We ran hybrid DFT (HSE06) on the A-La2O3(0001) surface (6.2 Å thick layer) and found that its conduction band minimum below the vacuum level is 1.41 eV. Experiment gives La2O3 (P-3m1) an electron affinity of 1.9 eV.